Compound	Case	Theory	Remark	Result
unfunctionalized TiN(100)	ordered monolayer of the sulfonic acid C6H6O3S (R-SO3H → RSO3* + ½ H2, R = phenyl), packing density 3.2 molecules/nm², 2 per supercell	BEEF-vdW on rev-vdW-DF2 geometries	not checked against measurements	average reaction energy per adsorbate (uncoated surface and gas as reference, negative = favourable) -2.69 eV; work function of the unfunctionalized surface 3.14 eV
clean alpha-Al2O3 (0001)	ordered monolayer of the phosphonic acid C6H2F5O3P (R-PO(OH)2 → RPO3H* + H*, R = pentafluorophenyl, H* on a surface anion), packing density 3.41 molecules/nm², 2 per supercell	optB88-vdW on rev-vdW-DF2 geometries	not checked against measurements; protons moved, so the layer isn't quite the equation's product; includes a rearrangement of the surface	average reaction energy per adsorbate (uncoated surface and gas as reference, negative = favourable) -4.38 eV
unfunctionalized NiAl(110)	ordered monolayer of the phosphonic acid C12H24F3O3P (R-PO(OH)2 → RPO3H* + ½ H2, R = 12,12,12-trifluorododecyl), packing density 3.46 molecules/nm², 2 per supercell	rev-vdW-DF2	not checked against measurements	average reaction energy per adsorbate (uncoated surface and gas as reference, negative = favourable) -3.23 eV; reaction energy per unit area relative to the uncoated surface and gas-phase molecules (negative = favorable) -11.2 eV/nm²; work function of the unfunctionalized surface 4.92 eV
bare Pt(111) substrate	ordered monolayer of the phosphonic acid C8H19O3P (R-PO(OH)2 → RPO3* + H2, R = octyl), packing density 5 molecules/nm², 1 per supercell	BEEF-vdW on rev-vdW-DF2 geometries	not checked against measurements	average reaction energy per adsorbate (uncoated surface and gas as reference, negative = favourable) 0.43 eV; work function of the unfunctionalized surface 5.92 eV
bare Cu2O(111)	ordered monolayer of the carboxylic acid C12H25NO2 (R-COOH → RCOO* + H*, R = 11-aminoundecyl, H* on a surface anion), 4.84 molecules per nm², 3 per cell	BEEF-vdW on rev-vdW-DF2 geometries	not checked against measurements; a non-stoichiometric surface may be more stable; not every molecule is bonded to the surface; protons moved, so the layer isn't quite the equation's product; includes a rearrangement of the surface	average reaction energy per adsorbate (uncoated surface and gas as reference, negative = favourable) -1.82 eV
bare tetragonal SrTiO3(001), TiO2-ended	ordered monolayer of the thiol C8H18S (R-SH → RS* + H*, R = octyl, H* on a surface anion), packing density 3.3 molecules/nm², 1 per supercell	rev-vdW-DF2	not checked against measurements	average reaction energy per adsorbate (uncoated surface and gas as reference, negative = favourable) -1.60 eV; reaction energy per unit area relative to the uncoated surface and gas-phase molecules (negative = favorable) -5.3 eV/nm²
bare Au(111)	ordered monolayer of the amine C18H39N (R-NH2 → RNH2*, R = octadecyl), 3.92 molecules per nm², 2 per cell	r2SCAN+rVV10 on rev-vdW-DF2 geometries	not checked against measurements; without the herringbone reconstruction; not every molecule is bonded to the surface	average reaction energy per adsorbate (uncoated surface and gas as reference, negative = favourable) -2.13 eV
4H-SiC(0001), with one OH on each top Si atom	ordered monolayer of the aminosilane C10H12F5NSi (O-H* + R-SiMe2(NMe2) → O-SiMe2R* + HNMe2, R = pentafluorophenyl), 2.04 molecules per nm², 1 per cell	optB88-vdW on rev-vdW-DF2 geometries	not checked against measurements; on the hexagonally stacked one of this polytype's two terraces	average reaction energy per adsorbate (uncoated surface and gas as reference, negative = favourable) -0.55 eV
uncoated hexagonal La2O3 (0001)	ordered monolayer of the sulfonic acid C10H5F17O3S (R-SO3H → RSO3* + H*, R = 1H,1H,2H,2H-perfluorodecyl, H* on a surface anion), packing density 2.99 molecules/nm², 2 per supercell	optB88-vdW on rev-vdW-DF2 geometries	not checked against measurements; includes a rearrangement of the surface	average reaction energy per adsorbate (uncoated surface and gas as reference, negative = favourable) -3.81 eV
hydroxylated wurtzite ZnO(0001), with 5.6 bridging OH per nm²	ordered monolayer of the silanetriol C10H7F17O3Si (O-H* + R-Si(OH)3 → O-Si(OH)2R* + H2O, R = 1H,1H,2H,2H-perfluorodecyl), packing density 2.22 molecules/nm², 2 per supercell	optB88-vdW on rev-vdW-DF2 geometries	not checked against measurements; the polar slab has an unscreened field; the silanes aren't cross-linked; protons moved, so the layer isn't quite the equation's product; includes a rearrangement of the surface	average reaction energy per adsorbate (uncoated surface and gas as reference, negative = favourable) -2.55 eV
unfunctionalized MgO(100)	ordered monolayer of C6H6O (R-OH → RO* + H*, R = phenyl, H* on a surface anion), packing density 4.55 molecules/nm², 2 per supercell	BEEF-vdW on rev-vdW-DF2 geometries	not checked against measurements; protons moved, so the layer isn't quite the equation's product	average reaction energy per adsorbate (uncoated surface and gas as reference, negative = favourable) -0.76 eV
bare AlN(10-10)	ordered monolayer of the phosphonic acid C6H6F9O3P (R-PO(OH)2 → RPO3H* + H*, R = 1H,1H,2H,2H-perfluorohexyl, H* on a surface anion), 2.59 molecules per nm², 2 per cell	optB88-vdW on rev-vdW-DF2 geometries	not checked against measurements; protons moved, so the layer isn't quite the equation's product	average reaction energy per adsorbate (uncoated surface and gas as reference, negative = favourable) -7.27 eV
unpassivated θ-TaN(0001), Ta-terminated	ordered monolayer of the carboxylic acid C19H38O2 (R-COOH → RCOO* + ½ H2, R = octadecyl), packing density 3.84 molecules/nm², 2 per supercell	optB88-vdW on rev-vdW-DF2 geometries	not checked against measurements; the uncoated surface has a lower, rebuilt form; a carboxylate has bent over, and binds through its carbon too; a packing with broken molecules is lower, so the layer may not last	average reaction energy per adsorbate (uncoated surface and gas as reference, negative = favourable) -5.33 eV
bare Al(111) substrate	ordered monolayer of the thiol C12H23F3S (R-SH → RS* + ½ H2, R = 12,12,12-trifluorododecyl), packing density 4.15 molecules/nm², 2 per supercell	BEEF-vdW on rev-vdW-DF2 geometries	not checked against measurements; a thicker slab binds a little more weakly	average reaction energy per adsorbate (uncoated surface and gas as reference, negative = favourable) -1.89 eV
bare Cu(100) substrate	ordered monolayer of the sulfonic acid C12H26O3S (R-SO3H → RSO3* + ½ H2, R = dodecyl), packing density 5.26 molecules/nm², 2 per supercell	BEEF-vdW on rev-vdW-DF2 geometries	not checked against measurements	average reaction energy per adsorbate (uncoated surface and gas as reference, negative = favourable) -1.47 eV
bare Ir(111) substrate	ordered monolayer of the carboxylic acid C3H6O2 (R-COOH → RCOO* + ½ H2, R = ethyl), packing density 4.49 molecules/nm², 2 per supercell	rev-vdW-DF2	not checked against measurements; a thicker slab probably binds a little more strongly	average reaction energy per adsorbate (uncoated surface and gas as reference, negative = favourable) -0.99 eV; reaction energy per unit area relative to the uncoated surface and gas-phase molecules (negative = favorable) -4.4 eV/nm²